DFT results

[DFT (PBEsol)] YScTa2O8 [P2, #3] (remark: doubtful): hole mass (harmonic mean over directions) = 2.756 m_e
[r²SCAN+rVV10] Rb2NiCl5 [I4mm, #107]: hole mass (harmonic mean over directions) = 1.662 m_e, largest spin moment on one atom = 0.852 μB
[GLLB-SC] ordered GaTe0.5S0.5 [C2/m, #12], ultrathin sheet, 2 layers thick: hole mass (harmonic mean over directions) = 2.491 m_e
[r²SCAN+rVV10] Ta2WMoO11 [R3m, #160], ultrathin sheet, thickness 1 layer (remark: doubtful): hole mass (harmonic mean over directions) = 1.682 m_e
[DFT (r2SCAN)] ordered In0.1Ga0.3Al0.6As0.6Sb0.4 [C2, #5]: hole mass (harmonic mean over directions) = 0.181 m_e, energy of mixing from Ga2Al3As3Sb2 and In2Al3As3Sb2 in the I-4m2 structure = 1.240 meV/atom
[DFT (r2SCAN)] YLuCl6 [Fm-3m] (remark: doubtful): hole mass (harmonic mean over directions) = 1.846 m_e
[DFT (PBEsol)] BaCaCdPAs [Cmc2_1, #36]: hole mass (harmonic mean over directions) = 0.285 m_e, shear modulus (Hill average) = 29.08 GPa, Young's modulus (Hill average) = 72.29 GPa, Poisson's ratio (Hill average) = 0.243, longitudinal speed of sound in a polycrystal = 4.168 km/s
[OFR2] InLaSe3 [P2_1/m, #11]: hole mass (harmonic mean over directions) = 0.542 m_e